Simulation summary

r2SCAN, at 300 K with vibrations run on magnesium manganese sulfide (MgMn4S5) (I4/mmm) finished: r2SCAN volume at 300 K including vibrational effects = 17.61 Å³ per atom
r2SCAN+U with independent particles and r2SCAN+U's gap, where absorption reaches 1 per μm run on Nb2V4O9 (P-3c1) finished: optical absorption edge taken at α = 1 μm⁻¹ = 0.86 eV
r²SCAN run on ZnSrSbI (P-3m1) finished: calculated E_gap = 0.17 eV
G0W0 from r2SCAN run on calcium zinc telluride (Ca4Zn2Te3) (P-3m1), start: r²SCAN finished: hot-electron lifetime at 2 eV (G0W0) = 6.8 fs, electron IMFP at 2 eV (G0W0) = 3.0 nm, G0W0 hole lifetime at 2 eV = 10.3 fs, G0W0 hole inelastic mean free path at 2 eV = 3.3 nm, electron IMFP at 5 eV (G0W0) = 0.8 nm
r²SCAN run on niobium tungsten silicide (Nb4WSi3) (I4/mcm) finished: ΔEf = -0.63 eV atom⁻¹
r²SCAN run on silver cadmium phosphide (AgCdP) (F-43m) finished: calculated E_gap = 0.00 eV
r2SCAN+U run on copper tantalum oxide (Cu3Ta7O19) (P-1) finished: ΔEf = -2.77 eV atom⁻¹
r²SCAN run on CdMn4S5 (I4/m) finished: shear modulus = 44 GPa, modulus of elasticity = 113 GPa
r²SCAN run on Li4Ta3NbO12 (R3) finished: net magnetization = 0.00 μ_B/atom
r²SCAN run on scandium iron gallium germanide (Sc6Fe16Ga7Ge) (Fm-3m) finished: bulk elastic modulus = 115 GPa
Boltzmann equation in PET-MAD, on a structure that the potential relaxed and DFT didn't run on aragonite CaCO3 (Pnma), temperature: 300 finished: MLIP-BTE ⟨κ_lat⟩ at 300 K = 2.05 W/(m·K), highest principal lattice thermal conductivity at 300 K from the Peierls–Boltzmann equation with a machine-learned force field = 2.19 W/(m·K), κL along the lowest-κ direction at 300 K (MLIP, BTE) = 1.91 W/(m·K), ratio of maximum to minimum directional lattice thermal conductivity at 300 K from the Boltzmann transport equation with a machine learning interatomic potential = 1.15, MLIP-BTE average κ_lat at 300 K with no isotope scattering = 2.09 W/(m·K), mean ratio of phonon linewidth to phonon frequency at 300 K from the Boltzmann equation with MLIP force constants = 6.60 %; vs lab value: thermal conductivity 2.23 W/(m K) (aragonite)
r²SCAN run on tetragonal aluminum sulfide finished: lattice contribution to the thermal conductivity along a at 300 K (Boltzmann transport, r2SCAN functional) = 6.15 W/(m·K), phonon thermal conductivity along b at 300 K from r²SCAN Boltzmann transport calculations = 6.15 W/(m·K), c-axis lattice thermal conductivity at 300 K from the Boltzmann transport equation with r2SCAN = 5.83 W/(m·K), phonon MFP at 50% of cumulative κL at 300 K from the Boltzmann transport equation with r2SCAN = 70.4 nm, isotropic average of the lattice thermal conductivity tensor at 300 K without isotopic disorder (phonon Boltzmann equation, r2SCAN meta-GGA) = 6.06 W/(m·K), four-phonon scattering rate of heat-carrying phonons normalized to their total rate at 300 K (Boltzmann equation, r2SCAN functional) = 3.5 %
r²SCAN run on lithium boride (LiB4) (Immm) finished: net magnetization = 0.00 μ_B/atom
r2SCAN, for one domain at 0 K run on Zn(OH)2·H2O (P31c) finished: abs(d33) = 10.3 pC/N
r²SCAN run on cadmium metagermanate perovskite(120) (Pnma) finished: ionization potential (IP) = 6.98 eV
r²SCAN run on magnesium nitride (Mg10N) (P-3m1), (10-15) slab finished: surface energy = 0.78 J/m2